DFT results

We ran DFT (PBEsol) on the point defect Sn_In in CsPbInCl6 (space group P312, No. 149) (25% Sn) and found that its net spin magnetic moment per cell is 1 Bohr magnetons and its maximum atom-resolved spin moment is 0.282 Bohr magnetons.